Task: estimate the r²SCAN+rVV10 result for KSr2Nb3Ru8Sn5 (space group P4/mmm).
Answer: bulk modulus 51 GPa

Task: estimate the r²SCAN+U result for Cl36CuPu6Rb5 (space group P3, No. 143).
Answer: theoretical density 3.37 g cm⁻³ and signed distance to the hull of all other phases (positive above) 77 meV per atom

Task: estimate the HSE result for AgPaO3 (space group Pnma).
Answer: average volume per atom 14.8 Å³/atom

Q: What does r²SCAN give for Cs3N3OTi2 (space group Pnma, No. 62)?
A: The enthalpy of formation is -1.33 eV atom⁻¹.